DFT results

* non-crystalline SiO2 with 4.1 surface OH groups per square nanometer, reaction O-H* + SiMe3(OMe) → O-SiMe3* + MeOH (SiMe3(OMe) = methoxytrimethylsilane), 1.45 nm² supercell: ωB97M-V//r²SCAN+rVV10 (remark: not checked against measurements; one patch of a glass that a learned potential made; the slab has a lower form) ΔE_rxn (separated reactants → adsorbed products) -0.88 eV, overall energy change of reaction from isolated reactants to isolated products -0.42 eV, energy of desorption of the volatile product 0.46 eV
* fluorinated α-Al2O3(0001) with 15.3 F/nm², ligand transfer F* + SiHCl(CH3)2 → Cl* + SiHF(CH3)2, which hands Cl to a top Al atom (originally bonded to 3 O and 3 F), 1.37 nm² surface cell: rev-vdW-DF2//r²SCAN+rVV10 (remark: not checked against measurements; a surface atom is also pulled from its site; the product has a lower form) ΔE_r from isolated reactants to desorbed products 2.14 eV, E_des(product) 0.79 eV